- hydroxylated (101) surface of α-cristobalite SiO2, 4.9 OH nm⁻², all single silanols, reaction O-Mn(C5H5)* + H2O → O-Mn(OH)* + CpH (co-reactant's ligand exchange; following O-H* + MnCp2 → O-Mn(C5H5)* + CpH; the grafted Mn is bonded to one O and one OH of the surface), A = 1.63 nm² per surface cell: HSE06-D3(BJ)//r²SCAN+rVV10 (remark: not checked against measurements; the reference surface isn't in its lowest form; the reference surface relaxed to a lower form) adsorption energy before reaction, E(adsorbed) − E(separated) -0.77 eV, energy of reaction between isolated reactants and isolated products 0.20 eV, E_rxn with the gaseous product still adsorbed, relative to the separated reactants -0.51 eV, product desorption energy 0.71 eV
- (2×1)-reconstructed Ge(100) surface with each dimer atom capped by a single H, etch step (*Ge)2(*GeH)GeBr + HBr(g) → (*Ge)2GeBr2 + *GeH2 (HBr breaking the Ge-Ge dimer bond), simulation cell of 1.28 nm²: HSE06-D3(BJ)//r²SCAN+rVV10 (remark: not checked against measurements) E_ads = E(surface + reactant) − E(surface) − E(reactant) -0.30 eV, reaction energy from separated reactants to product -0.11 eV, reaction energy from separated reactants to product at the most favorable site found -0.54 eV
- β-Si3N4(0001) with F and NH coverages of 6.0 and 6.0 nm⁻², etch step (*N)SiF3 + COF2(g) → *N(COF) + SiF4(g) (COF2 breaking the last Si-N back bond; once the site has reacted with 2 HF), simulation cell of 1.50 nm²: HSE06-D3(BJ)//r²SCAN+rVV10 with a ωB97M-V cluster correction (remark: not checked against measurements) E_ads = E(surface + reactant) − E(surface) − E(reactant) -0.34 eV, E(separated products) − E(separated reactants) -0.76 eV, energy of reaction from infinitely separated reactants to surface-bound products prior to desorption -1.09 eV
- otherwise H-covered Si(111), reaction Si3H8(g) → SiH(SiH3)2* + H* (dissociative adsorption) at two neighbouring top atoms (bare Si and bare Si), 1.15 nm² cell: r²SCAN+rVV10 (remark: not checked against measurements) adsorption energy before reaction, E(adsorbed) − E(separated) -0.39 eV, reaction energy relative to the separated reactants -2.70 eV